formula	space group	case	method	remark	result
HfO2	Pca21	interstitial O, charge +1, spin 1/2, about C1 symmetry, nucleus: O with 3 Hf at 2.06 to 2.16 Å, 3.38 Å from the atom with the most spin	r2SCAN on HSE06 geometries	this charge is never the stable one; the electron may be partly the host's own	¹⁷O NQCC 1.76 MHz; Voronoi spin population of the atom 0.030 electrons
α-quartz silicon dioxide	-	N(O)–Cuᵢ complex, charge +2, spin 1, about C1 symmetry, nucleus: O with 2 Si at 1.59 to 1.63 Å, 2.61 Å from the atom with the most spin	r2SCAN on HSE06 geometries	-	¹⁷O NQCC -4.67 MHz; Voronoi spin population of the atom 0.052 electrons
theta-aluminium oxide	-	v(Al)–v(O) complex, charge +1, spin 1, on the Al site with 4 O at a mean 1.77 Å and the O site with 3 Al at a mean 1.83 Å, about C1 symmetry, nucleus: O with 3 Al at 1.79 to 1.94 Å, 4.8 Å from the atom with the most spin	r2SCAN on HSE06 geometries	-	¹⁷O NQCC -6.04 MHz; Voronoi spin population of the atom 0.452 electrons
beta-gallia	-	v(Ga) defect, charge 0, spin 1/2, on the Ga site with 4 O at a mean 1.84 Å, about C1 symmetry, nucleus: O with 3 Ga at 1.84 to 1.92 Å, 2.56 Å from the atom with the most spin	r2SCAN on HSE06 geometries	this charge is never the stable one	¹⁷O NQCC 6.74 MHz; Voronoi spin population of the atom 0.018 electrons
monoclinic zirconium oxide	-	Sb(Zr) defect, charge 0, spin 1/2, about C1 symmetry, nucleus: O with 3 Zr at 2.15 to 2.27 Å and 1 Sb at 2.28 Å, 2.28 Å from the atom with the most spin	r2SCAN on HSE06 geometries	this charge is never the stable one	¹⁷O NQCC -2.56 MHz; Voronoi spin population of the atom 0.062 electrons
InGaZnO4	P2/m	interstitial O, Ga and Zn ordered in rows, charge -1, spin 1/2, about Cs symmetry, nucleus: O with 1 Ga at 1.92 Å, 2 Zn at 1.95 to 1.96 Å and 1 O at 2.08 Å, part of the defect and with the most spin	r2SCAN on HSE06 geometries	this charge is never the stable one; the state is in doubt	¹⁷O NQCC -6.38 MHz; Voronoi spin population of the atom 0.478 electrons
HZO	Pc, monoclinic	Fe(Hf) defect, polar orthorhombic phase, Hf and Zr in alternate (001) planes, charge 0, spin 3, about C1 symmetry, nucleus: O with 2 Zr at 2.02 to 2.15 Å and 1 Fe at 2.03 Å, 2.03 Å from the atom with the most spin	DFT-HSE06	a lower, rearranged state exists; the sign means little, as η is near 1	¹⁷O NQCC -2.05 MHz; EFG asymmetry (Vxx − Vyy)/Vzz 0.96
wurtzite ZnO	P63mc	Sn on Zn's site, charge +1, spin 1/2, about C3v symmetry, nucleus: O with 4 Zn at 1.96 to 1.99 Å, 3.79 Å from the atom with the most spin, mean of 9 alike	r2SCAN on HSE06 geometries	probably depends on the cell's size	¹⁷O NQCC -0.35 MHz; Voronoi spin population of the atom 0.009 electrons
anatase (titania)	-	N(O)–Hᵢ complex, charge +1, spin 1/2, about Cs symmetry, nucleus: O with 3 Ti at 1.83 to 2.01 Å, 4.28 Å from the atom with the most spin	r2SCAN on HSE06 geometries	this charge is never the stable one	¹⁷O NQCC 1.27 MHz; Voronoi spin population of the atom 0.019 electrons
bixbyite In2O3	Ia-3	Na on In's site, charge -1, spin 1/2, on the In site with 6 O at a mean 2.18 Å, about C1 symmetry, nucleus: O with 4 In at 2.13 to 2.25 Å, 2.69 Å from the atom with the most spin	r2SCAN on HSE06 geometries	this charge is never the stable one	¹⁷O NQCC -2.12 MHz; Voronoi spin population of the atom 0.075 electrons